Formula & Space group & Functional & Result \\
\hline
V-W-Cr compound V$_3$W$_3$Cr & No. 2 & r2SCAN meta-GGA & Drude plasma frequency 4.98 eV; rms band velocity at the Fermi level 4.36 ×10⁵ m/s; ρ·λ 9.88 ×10⁻¹⁶ Ω m²; lowest plasma frequency ω$_p$ 4.56 eV; maximum plasma frequency 5.38 eV; ρλ product along the best axis 8.76 ×10⁻¹⁶ Ω m² \\
Nb-Mo-Ga compound Nb$_6$Mo$_2$Ga & No. 164 & r2SCAN meta-GGA & E$_f$ -0.1 eV per atom \\
Pt$_2$Ni$_2$ZrHf$_2$As$_4$ & No. 6 & r2SCAN meta-GGA & 11 component of the elastic stiffness tensor in Voigt notation 208 GPa; 12 component of the elastic stiffness tensor in Voigt notation 98.7 GPa; 13 component of the elastic stiffness tensor in Voigt notation 101 GPa; 22 component of the elastic stiffness tensor in Voigt notation 214 GPa; 23 component of the elastic stiffness tensor in Voigt notation 108 GPa; 33 component of the elastic stiffness tensor in Voigt notation 243 GPa \\
ScTaRh2Sb2 & Pmn21 & r2SCAN meta-GGA & principal EFG component V$_{zz}$ at the Sc site 1.12 ×10²¹ V/m²; asymmetry parameter of the electric field gradient at Sc 0.28; magnitude of the Sc quadrupole coupling constant 5.96 MHz; highest zero-field quadrupole resonance frequency of the Sc nuclei 1.27 MHz; principal EFG component V$_{zz}$ at the Ta site -2.98 ×10²¹ V/m²; asymmetry parameter of the electric field gradient at Ta 0.82 \\
copper manganese telluride Cu$_2$MnTe$_2$ & No. 216 & r2SCAN meta-GGA & number of electrons in occupied 3d states per Cu atom 9.8; occupied Cu 3d band centre relative to the VBM -3.04 eV; number of electrons in occupied 3d states per Mn atom 5.4; occupied Mn 3d band centre relative to the VBM -3.80 eV; number of electrons in occupied 5s states per Te atom 1.8; occupied Te 5s band centre relative to the VBM -12.19 eV \\
cesium manganese chloride Cs$_2$Mn$_2$Cl$_7$ & No. 65 & HSE06 hybrid DFT & maximum absolute site-projected moment within Mn spheres 4.07 Bohr magnetons \\
Ir-In-Sn compound IrInSn & No. 216 & r2SCAN meta-GGA & N(E$_F$) 0.50 per eV per atom \\
FrKH4 & P1 & HSE06 hybrid DFT & theoretical smallest valence-to-conduction band separation at the same k-point 3.86 eV; theoretical electronic band gap E$_g$ with SOC included 3.73 eV; theoretical smallest direct gap including spin–orbit coupling (SOC) 3.85 eV \\
lanthanum zinc manganese oxide La$_2$ZnMnO$_6$ & No. 12 & r²SCAN+U shifted to the HSE06 gap & real part of the refractive index at 589 nm with the electric field 42° off the a axis 2.38; n (λ = 589 nm, E at 18° to b) 2.39; refractive index n for 589 nm light polarised at 3° to the c axis 2.43 \\
Ir-Hf-In compound Ir$_2$HfIn & No. 139 & r2SCAN meta-GGA & Drude plasma frequency 5.40 eV; rms band velocity at the Fermi level 9.45 ×10⁵ m/s; ρ·λ 16.0 ×10⁻¹⁶ Ω m²; lowest plasma frequency ω$_p$ 2.41 eV; maximum plasma frequency 8.71 eV; ρλ product along the best axis 6.24 ×10⁻¹⁶ Ω m² \\
zirconium niobium carbide Zr$_2$NbC$_3$ & No. 62 & r2SCAN meta-GGA & Re(ε) at 633 nm 9.0; optical dielectric constant (imaginary part, 633 nm) 8.6 \\
scandium gallium sulfide Sc$_6$GaS$_4$ & No. 63 & r2SCAN meta-GGA & principal EFG component V$_{zz}$ at the Ga site -2.88 ×10²¹ V/m²; asymmetry parameter of the electric field gradient at Ga 0.94; magnitude of the Ga quadrupole coupling constant 11.9 MHz; highest zero-field quadrupole resonance frequency of the Ga nuclei 6.77 MHz \\
C$_{13}$H$_{16}$BNO$_2$ & No. 15 & r²SCAN + SOC & valence-band spin-splitting energy 0.00 meV; spin-splitting coefficient α$_{VB}$ 0.00 eV Å; spin splitting of the conduction band 0.00 meV; SOC-induced spin-splitting parameter α (conduction band) 0.00 eV Å \\
manganese iron silicide Mn$_2$FeSi & No. 139 & r2SCAN meta-GGA & Re(ε) at 633 nm 7.5; optical dielectric constant (imaginary part, 633 nm) 21 \\
Sc-Nb-Zn compound ScNb$_2$Zn$_6$ & No. 191 & r2SCAN meta-GGA & average volume per atom 16 Å³ per atom \\
potassium tetrabromoaluminate & No. 52 & r²SCAN + SOC & valence-band spin-splitting energy 0.00 meV; spin-splitting coefficient α$_{VB}$ 0.00 eV Å; spin splitting of the conduction band 0.00 meV; SOC-induced spin-splitting parameter α (conduction band) 0.00 eV Å \\
tantalum vanadium boride TaVB$_4$ & No. 71 & r2SCAN meta-GGA & average volume per atom 9 Å³ per atom \\
MnInF5 & Immm & r²SCAN+U & E(VB) − E(VB−1) in the spin channel of the valence-band maximum 1.18 eV \\
Rh-In-Sn compound RhInSn & No. 139 & r2SCAN meta-GGA & N(E$_F$) 0.53 per eV per atom \\
Ba-Ag-Au compound Ba$_3$AgAu & No. 2 & r2SCAN meta-GGA & ⟨q$_{Bader}$⟩(Ba) 0.94 e; ⟨q$_{Bader}$⟩(Ag) -1.19 e; ⟨q$_{Bader}$⟩(Au) -1.63 e \\
Y-Mg-Zn compound YMg$_2$Zn & No. 216 & r2SCAN meta-GGA & 11 component of the elastic stiffness tensor in Voigt notation 79.0 GPa; 12 component of the elastic stiffness tensor in Voigt notation 38.1 GPa; 44 component of the elastic stiffness tensor in Voigt notation 45.4 GPa \\
RbMgScO3 & Cmcm & r2SCAN meta-GGA & principal EFG component V$_{zz}$ at the Rb site 12.2 ×10²¹ V/m²; asymmetry parameter of the electric field gradient at Rb 0.01; magnitude of the Rb quadrupole coupling constant 39.4 MHz; highest zero-field quadrupole resonance frequency of the Rb nuclei 19.7 MHz; principal EFG component V$_{zz}$ at the Mg site -0.23 ×10²¹ V/m²; asymmetry parameter of the electric field gradient at Mg 0.39 \\
ordered BaMg$_{0.5}$Zn$_{2.5}$ & No. 1 & r2SCAN meta-GGA & principal EFG component V$_{zz}$ at the Mg site 0.97 ×10²¹ V/m²; asymmetry parameter of the electric field gradient at Mg 0.34; magnitude of the Mg quadrupole coupling constant 4.65 MHz; highest zero-field quadrupole resonance frequency of the Mg nuclei 1.36 MHz \\
calcium copper zinc silicide Ca$_2$Cu$_4$ZnSi$_3$ & No. 115 & r2SCAN meta-GGA & B$_0$ 95 GPa \\